Simulation summary

According to r2SCAN+rVV10, Al3AsSe3 (space group Cm, No. 8) has a lattice vibrational free energy at 298 K of -6 meV atom⁻¹. At the r2SCAN+rVV10 level, Cd4MgTe5 (space group I-4m2, No. 119) shows a lattice vibrational free energy at 50 K of 19 meV atom⁻¹, a lattice vibrational free energy at 100 K of 11 meV atom⁻¹, a lattice vibrational free energy at 200 K of -20 meV atom⁻¹, a lattice vibrational free energy at 298 K of -62 meV atom⁻¹, a lattice vibrational free energy at 600 K of -235 meV atom⁻¹ and a lattice vibrational free energy at 1000 K of -525 meV atom⁻¹.